Compound & Symmetry & Case & Method & Remark & Result \\
\hline
hydroxylated rutile SnO2(110), with 4.7 terminal OH and 4.7 bridging OH per nm² & - & band of the Sn-O stretch of OH bonded to Sn (mixed with the torsion of OH bonded to Sn; 6 modes per cell), 1.3 nm² cell & r2SCAN+rVV10 & such values missed their lab check in r2SCAN+rVV10 & ω_harm (lowest mode of the band) 526 1/cm; max. harmonic freq. in the band 544 1/cm \\
gas-phase ion-pair formation e⁻ + CH2=NH → CH2⁺ + NH⁻ + e⁻ & - & parent molecule: methanimine & r2SCAN-D4//ωB97X-D3(BJ) & not checked against measurements & minimum energy thermochemically required for the reaction at 0 K 16.61 eV \\
interstitial O in amorphous Ga-Zn oxide (Ga:Zn = 1:2) & - & at a site where it rests at charge 0 as a peroxide ion, with O bonded to Ga at 1.89 Å, Zn at 1.98 Å, and O bonded to Zn at 1.96 Å, Zn at 1.98 Å & HSE06 & a learned potential made the glass; not checked against measurements, and a related check on crystals missed; the RPA puts such levels lower in energy; one site in one model & (0/2-) CTL below the CBM 1.33 eV \\
cubic Sc3GaC (scandium gallium carbide) & Pm-3m, #221 & structure optimized with r2SCAN & r2SCAN + spin-orbit coupling & its Fermi surface is small, so slight doping could change this greatly & ⟨vF⟩ 2.37 ×10⁵ m/s \\
cubic TiN (titanium nitride) & Fm-3m, #225 & freestanding 0.64 nm (100) film, 3 atomic layers thick, top surface covered by an ordered nitrogen overlayer at 5.6 atoms nm⁻², T = 300 K, current ∥ [001] & RPBE on rescaled r2SCAN geometries & not checked against measurements & ballistic-limit G/W 6.85 G₀/nm; ballistic electrical conductance divided by cross-section area 0.828 ×10¹⁵ S/m²; ballistic conductance per unit area relative to bulk 0.754; relative conductivity σ/σ_bulk (constant-τ approximation, same τ for both) 0.582; ballistic conductance normalised by that of the bare film for the same transport direction 0.785 \\
bare monoclinic HfO2(001) & - & ordered monolayer of the phosphonic acid C8H19O3P (R-PO(OH)2 → RPO3H* + H*, R = octyl, H* on a surface anion) & optB88-vdW on rev-vdW-DF2 geometries & not checked against measurements; a small difference, which magnifies errors; at one density or more, protons moved, so the layer isn't quite the equation's product; at one density or more, includes a rearrangement of the surface & energy change per molecule added on taking the packing density from 2.53 to 3.79 per nm² (negative if energy is released) -4.0 eV \\
the aqueous cleavage of the Si-Cl bond of SiCl(OH)2-Cl by HF2⁻ & - & 3 further explicit waters, etchant at 1 mol/L, associative path & ωB97M-V/SMD//B3LYP-D4 & this method missed its lab check; the change with temperature is unreliable & Gibbs energy of activation at 80 °C taken as the largest increase from the reactants or any preceding minimum 42.3 kJ/mol; per-bond log10 TST rate (rate in s⁻¹) for 1 M etchant at T = 80 °C 6.6 \\
bare α-Al2O3(0001) & - & N atom (in H8NSi3; bonded to 3 Si, and to Al of the surface) of reacted trisilylamine (split into H8NSi3 (on Al and O) and H (on Al)), coverage 0.73 per nm² & r2SCAN ΔSCF on r2SCAN+rVV10 geometries & not checked against measurements; other products may be lower & N 1s binding energy shift relative to N bonded to 3 Si in gas-phase SiH3(NSi2H6) -1.24 eV; initial-state component of the N 1s binding energy shift with respect to N coordinated by 3 Si atoms in gaseous SiH3(NSi2H6) -0.09 eV; electronic relaxation part of the nitrogen 1s XPS shift, referenced to N attached to 3 Si in SiH3(NSi2H6) vapour -1.15 eV \\
process H2O2 + Si(OH)4 → H2O + Si(OH)3(OOH) in the aqueous phase & - & undissociated solutes at 1 mol L⁻¹ in pure water, no explicit solvent molecules & ωB97M-V/SMD//B3LYP-D4 & checked against only a few measurements & ΔG_rxn at 25 °C 23.8 kJ/mol; Eel(products) − Eel(reactants) 14.8 kJ/mol \\
gas-phase dissociation GeF4(NCMe) → GeF3(NCMe) + F & - & NCMe: acetonitrile & PBE0-D3(BJ)//ωB97X-D3(BJ) & not checked against measurements & bond dissociation energy (BDE) at 0 K 5.06 eV \\
wurtzite AlN & P63mc & vacancy of N, charge +2, spin 1/2, about C3v symmetry, nucleus: N with 4 Al at 1.82 to 1.93 Å, 3.17 Å from the atom with the most spin, mean of 3 alike & PBEsol on HSE06 geometries & - & isotropic hyperfine parameter A_iso of ¹⁴N 2.22 MHz; nitrogen-14 anisotropic hyperfine parameter (A∥ − a)/2 0.85 MHz; ¹⁴N nuclear quadrupole coupling constant 0.33 MHz; Voronoi spin population of the atom 0.017 electrons \\
H3PO4-promoted aqueous-phase hydrolysis of the Si-O linkage in the Si(OSiH3)(OH)2-OSiH3 cluster representing SiO2 & - & extra explicit waters: 3, etchant: 1 M, mechanism: associative, path: alternative to the lowest found & ωB97M-V/SMD//B3LYP-D4 & this method missed its lab check & Gibbs energy of activation at 25 °C taken as the largest increase from the reactants or any preceding minimum 91.7 kJ/mol \\